With a mean-field microkinetic model on optB88-vdW//rev-vdW-DF2 (worse than guessing on published processes), we obtain for thermal ALD of Ti5Si3 on Si/Ti-terminated Ti5Si3(0001) from TiCl4, then SiH3Cl (doses: 10 Pa for 2 s then 100 Pa for 10 s, with 5 s purges) (remark: this model missed its lab check; some by-products' volatility is assumed; self-limited growth, off the film's composition) a net Si deposition per ALD cycle at 300 °C of 2.4 atoms/nm², a net Ti deposition per ALD cycle at 300 °C of 1.2 atoms/nm², a net Si deposition per ALD cycle at 400 °C of 5.2 atoms/nm² and a net Ti deposition per ALD cycle at 400 °C of 2.6 atoms/nm².

With r²SCAN ΔSCF on r²SCAN+rVV10 geometries, we obtain for a surface Ru atom (bonded to 9 Ru, and to Al of the adsorbate; level with the adsorbate-free surface's top heavy atom) beside intact adsorbed AlMeCl2 on bare Ru(0001) (coverage 0.99 per nm²) (remark: its lab check passed, but had no case like this; at best metastable, as a reacted form is lower) a BE(Ru 3d5/2) relative to the Fermi edge with single-line experimental calibration of 279.53 eV, a ΔBE(Ru 3d5/2) vs. the substrate peak of -0.47 eV, a Ru 3d5/2 CLS in the initial-state approximation, relative to the substrate peak of -0.44 eV and a Ru 3d5/2 XPS shift due to final-state effects, measured from the substrate's own peak of -0.03 eV.

Calculations on an isolated Ti adatom on the bare RuAl(110) surface (prior to any reaction with the substrate) with r²SCAN+rVV10 (remark: this method missed its lab check; the program warned about an electronic state; the slab's magnetism may be an artefact) yield an E_bind vs. free atom (> 0 if bound) of 5.60 eV.

With rev-vdW-DF2, we obtain for MoBr4 on Si-terminated tetragonal MoSi2(112) with 6.5 preadsorbed Br atoms per nm² (1.24 nm² surface supercell) (remark: the surface itself rearranges; the layer has a lower arrangement that the search missed) an internal Mo-Br bond length of the adsorbate of 2.38 angstrom.

With r²SCAN+rVV10 on r²SCAN geometries, we obtain for (111) cleavage through a layer of substitutional Co on Rh sites in Rh (Fm-3m) (cobalt sheet concentration 4.0/nm², equivalent to 1 in every 4 primitive planar cells, neutral supercell, split at an interlayer distance of 2.19 Å) (remark: the same calculation in r2SCAN missed its lab check; r2SCAN probably overstates the clean faces' magnetism) an E_seg per Co atom (bulk → relaxed cleavage surface, negative values weaken cohesion) of -0.11 eV and a change in relaxed work of separation ΔW_sep/W_sep,0 relative to the pure crystal of -1.4 %.

With DFT-PBEsol, we obtain for the band of the rock of SiH2 bonded to two Ge (one mode per cell) at the reacting site before the step SiH2* → SiH* + H* (bridging neighbouring atoms of two dimers in one row (Ge and Ge)) on otherwise adsorbate-free Si(001)(2×1) (2.4 nm² supercell) an ω_harm of 372 cm^-1.

With LAK on r²SCAN geometries, we obtain for a Ga atom (neighbours O at 1.83, 1.87, 1.88 and 2.03 Å; nearest metal Zn at 2.89 Å; 2.4 Å from the defect) at interstitial H (charge +1; as a hydroxyl; nearest metals Ga at 2.4 Å, Ga at 2.4 Å, Zn at 2.5 Å, Zn at 2.6 Å and Zn at 2.9 Å) in amorphous Ga-Zn oxide (Ga:Zn = 1:1) (remark: such values missed their lab check; a learned potential made the glass) a ⁷¹Ga quadrupolar coupling constant C_Q of 28.4 MHz and a η (EFG) of 0.87.

Calculations on a pair made of an O dopant on a P site and an O dopant on a P site in zinc-blende InP (charge +2, C2v symmetry, local vibrational mode: the 3rd highest of 6, shared by the defect's O and O) with DFT-r2SCAN (remark: the structure may be metastable in r2SCAN) yield a harmonic vibrational wavenumber of 384 cm^-1, a vibrational wavenumber in the harmonic approximation using a cell with 64 sites and a single k point of 385 cm^-1 and a harmonic frequency with ¹⁸O replacing ¹⁶O at both O sites of the defect of 365 cm^-1.

With DFT-HSE06, we obtain for an Ag dopant on a Ge site in ordered GeSe0.75S0.25 (P-1) (ordered alloy, Wyckoff 2i, site coordination 1 S + 2 Se, d_avg = 2.53 Å) (remark: this charge state isn't settled) a shortest Ag–S bond length, q = -1 of 2.50 angstrom and an Ag off-site displacement, q = -1 of 0.35 angstrom.

With detailed balance with unit sticking on RPBE//rev-vdW-DF2, we obtain for Al(CH3CH(CH2)CH3)F2 adsorbed on Al-terminated NiAl(100) (remark: the same calculation in rev-vdW-DF2 missed its lab check on binding energies) a log10(k_d/s⁻¹) for desorption at 200 °C of 0.1, a log10(k_d/s⁻¹) for desorption at 300 °C of 3.2 and a log10(k_d/s⁻¹) for desorption at 400 °C of 5.4.

With DFT-HSE06, we obtain for a pair made of a missing N atom and a B-on-N antisite in hexagonal BN (at the measured lattice, charge 0, spin 1/2, about Cs symmetry, nucleus: B with 3 B at 1.58 to 1.63 Å, part of the defect and with the most spin) (remark: in a test radical the isotropic part was over 25% off the all-electron value) an a_iso(¹¹B) of 0.77 MHz and an axial part b of the boron-11 hyperfine tensor (where A∥ = a + 2b) of 21.2 MHz.

With DFT-r2SCAN, we obtain for GaP (F-43m) with Sn on 3.12% of the Ga sites (7.7×10²⁰ cm⁻³) (periodic array of neutral dopants, at the undoped r2SCAN lattice, no spin-orbit coupling) (remark: not checked against measurements) a no. of mobile electrons per dopant atom of 1.